First-principles data

| Crystal | Theory | Remark | Result |
|---|---|---|---|
| R-3m NaYS2(0001) on R-3m NaErS2(0001), fit 3 | r²SCAN+rVV10 with HSE06 band edges | 4f levels left out | barrier height for holes going from the film to the substrate -0.0695 eV; barrier height for electrons going from the substrate to the film -0.0262 eV |
| SnO(001) deposited on SrHfO$_3$(010) | r²SCAN+rVV10 | - | work of separation per unit area 0.440 J m⁻²; shortest distance across the interface 3.18 angstrom; interfacial dipole energy 0.0348 eV |